| compound | space group | system | measured | functional | remark | theoretical bandgap [eV] |
|---|---|---|---|---|---|---|
| AlNb2C | No. 8 | - | AlNb2C (MAX phase, P63/mmc): band gap = 0 eV (a metal, no gap) | HSE03 | - | 0.00 |
| InAl4PSb4(100) | No. 82 | thickness t = 4.8 Å | - | HSE12 | doubtful | 0.22 |
| Rb2PdPtO4(010) | No. 38 | thickness t = 7.3 Å | - | DFT-r2SCAN | - | 0.00 |
| PdPtSb2(10-10) | No. 164 | thickness t = 10.7 Å | - | DFT (LDA) | - | 0.00 |
| scandium(II) oxide(11-20) | No. 166 | thickness t = 13.1 Å | - | DFT (LDA) | - | 0.00 |
| silver monochloride(11-20) | No. 160 | thickness t = 6.3 Å | bulk AgCl (Fm-3m): band gap = 3.29 eV (indirect) | DFT-HSE06 | - | 3.28 |
| V2CoNi3 | No. 5 | - | - | DFT-PBEsol | - | 0.00 |
| Mg2Cd2STe3 | Cm | (010) surface, 6.7 Å film | - | r²SCAN+D4 | - | 2.41 |
| MgAgLa4HgSn | No. 47 | - | - | r²SCAN+D3(BJ) | - | 0.00 |
| CaNb2O6 | C2/m | (010) surface, 3.8 Å film | - | DFT-PBEsol | - | 3.35 |
| rubidium calcium trifluoride(101) | No. 127 | thickness t = 14.5 Å | bulk RbCaF3 (perovskite, Pm-3m): band gap = 10.8 eV (impurity luminescence excitation spectrum) | DFT-PBEsol | - | 5.66 |
| CaCuPtGe2 | I-4m2 | (100) surface, 4.2 Å film | - | rev-vdW-DF2 | - | 0.00 |